Computed values

Calculations on a two-dimensional (2D) nanosheet of ZrS2Br2 (space group P-1, No. 2) (number of layers: 2) with HSE06+D3(BJ) yield an electron affinity of 4.32 eV.

With DFT-r2SCAN, we obtain for a (11-20)-oriented surface of InGa2AlO6 (space group R-3, No. 148) (slab thickness = 10.3 Å) an electron affinity of 4.85 eV.

With HLE16, we obtain for a (11-20)-oriented surface of RbK3Na2As2 (space group P3m1, No. 156) (slab thickness = 10.6 Å) an electron affinity of 2.09 eV.

With TASK, we obtain for a sheet of AsP an electron affinity of 3.44 eV.